Simulation summary

amorphous-phase InGaZnO$_4$, 96 O atoms, defect-free, melt-quenched sample 7 | r²SCAN with semicore states (remark: such values missed their lab check; a learned potential made the glass) | mean absolute ¹⁷O quadrupolar coupling constant C_Q over all sites 3.53 MHz | mean oxygen-17 quadrupolar coupling magnitude C_Q for the 42 atoms with 3 metal nearest neighbours 4.65 MHz | mean oxygen-17 quadrupolar coupling magnitude C_Q for the 54 atoms with 4 metal nearest neighbours 2.65 MHz
rearranged form of α-cristobalite SiO2(101) with NH2, after replacing 0.6 NH2 per nm² by Cl, 1.63 nm² surface cell | r²SCAN+rVV10 (remark: from a provisional projection; the surface is metastable, as it has a lower form) | back-bond strength as mean ICOHP before modification, Si–O bonds that stay intact at surface Si bonding to 1 added Cl -8.87 eV | post-modification mean ICOHP of surviving back bonds to O at surface Si bonded to 1 added Cl -8.95 eV
0.25 ML O(hcp)/Ru(0001)-(2×2), Cl atom (in BCl2; bonded to B, and to Ru of the surface) of reacted BCl3 (split into BCl2 (on O and Ru) and Cl (on Ru)), adsorption density 0.99 nm⁻² | r²SCAN+rVV10 (remark: other products may be lower) | Cl-B bond distance 1.87 angstrom | adsorbate–surface Cl–Ru bond length 2.47 angstrom | z coordinate relative to the highest non-hydrogen atom of the slab without adsorbate 1.3 angstrom
SiMe3Cl adsorbed on hydroxylated monoclinic HfO2(-111), with 2.3 terminal OH and 2.3 bridging OH per nm², non-dissociative adsorption, θ = 0.76 nm⁻² | RPA+rSE@PBEsol//r²SCAN+rVV10 (remark: not checked against measurements; at best metastable, as a reacted form is lower in r2SCAN+rVV10) | E$_{ad}$ (negative values indicate attraction to the surface) -0.83 eV